## isolated TiO2(101) slab of 6 cation layers cleaved from bulk anatase (I41/amd), 2×1 cell, bare
one-shot HSE06 on r2SCAN+rVV10 orbitals and geometries results
remark: not checked against measurements; these methods wrongly put other TiO2 phases below rutile
formation energy from the bulk rutile polymorph (P42/mnm): 27.7 meV per cation
E_rel of the parent bulk (ref. bulk rutile, P42/mnm): -90.5 meV per cation